First-principles data

## GaPd₉Sb₂ (space group P4/mmm)
DFT-r2SCAN results
Im ε_inter at ħω = 0.5 eV: 32
Im ε_inter at ħω = 0.75 eV: 29
Im ε_inter at ħω = 1 eV: 37
Im ε_inter at ħω = 1.25 eV: 51
Im ε_inter at ħω = 1.5 eV: 45
Im ε_inter at ħω = 2 eV: 34

## Au₃Rb₈O₂ (space group P1̄)
DFT-r2SCAN results
theoretical band gap: 0.00 eV

## InCa₆O₈ (space group Fm3̄m)
DFT-r2SCAN results
V_zz at the Ca nucleus: 1.97 ×10²¹ V/m²
asymmetry parameter of the electric field gradient at Ca: 0.59
size of the Ca NMR quadrupolar coupling C_Q: 1.94 MHz
frequency of the uppermost Ca NQR line: 0.400 MHz
V_zz at the In nucleus: 0.00 ×10²¹ V/m²

## RhMnAs₂ (space group P3̄m1)
DFT-r2SCAN results
V_zz at the As nucleus: 3.27 ×10²¹ V/m²
asymmetry parameter of the electric field gradient at As: 0.02
size of the As NMR quadrupolar coupling C_Q: 24.6 MHz
frequency of the uppermost As NQR line: 12.3 MHz

## Heusler SnTiPd₂
DFT-r2SCAN results
volume: 16.5 Å^3/atom

## Cu₄Ho₃Si₄ (space group Immm)
DFT-r2SCAN results
Im ε_inter at ħω = 3 eV: 17
Im ε_inter at ħω = 5 eV: 10

## Sr4Ca3Zn (space group P4/mmm)
DFT-r2SCAN results
average partial charge on strontium by Bader partitioning: 0.94 e
average partial charge on calcium by Bader partitioning: -0.65 e
average partial charge on zinc by Bader partitioning: -1.71 e

## GaLi₂Rb₃F₉ (space group P3̄m1)
DFT-r2SCAN results
number of electrons in occupied 4p states per Rb atom: 5.9
E_F-referenced center of mass of the occupied Rb 4p partial DOS: -6.41 eV
number of electrons in occupied 4s states per Ga atom: 0.4
E_F-referenced center of mass of the occupied Ga 4s partial DOS: -4.82 eV
number of electrons in occupied 4p states per Ga atom: 0.6
E_F-referenced center of mass of the occupied Ga 4p partial DOS: -3.03 eV